Computed values

Crystal & Symmetry & Case & Method & Remark & Defect formation energy [eV] \\
\hline
Ba$_{5}$Mg$_{4}$In$_{4}$ & P-1 & neutral H interstitial ($\mathrm{H_{i}}$), supercell size: 26 atoms, reference: pure elements & HSE06 hybrid DFT & doubtful: it includes the strain energy of another functional's geometry & -0.70 \\
TiSnPt$_{2}$Se$_{8}$ & C2/m & neutral missing Se atom ($\mathrm{v_{Se}}$) (site 4 of 4), supercell size: 24 atoms, reference: pure elements & r2SCAN+rVV10 & - & 1.42 \\
FrNa$_{2}$Cu$_{3}$P$_{2}$ & R-3m & neutral antisite P on the Cu sublattice ($\mathrm{P_{Cu}}$), supercell size: 32 atoms, reference: pure elements & r2SCAN meta-GGA & - & 1.58 \\
GaAlAsSb & P-4m2 & neutral missing Al atom ($\mathrm{v_{Al}}$) (next to 4 Sb), supercell size: 32 atoms, reference: pure elements & r2SCAN meta-GGA & doubtful & 2.60 \\